1. BeHgS2 (Pmn21), (100) surface, 7.4 Å film: r2SCAN meta-GGA γ_surf 0.28 J m⁻²